Formula, Method, Adatom–Pd bond length (shortest) at the most stable site [angstrom], Height above the topmost atom of the clean surface at the most stable adsorption site [angstrom], Bader charge q in the most favorable site [e], Unsigned Hirshfeld spin moment of the adatom in its ground-state adsorption site [μ_B]
antimony adatom on palladium (100), PBEsol, 2.56, 1.66, 0.59, 0.00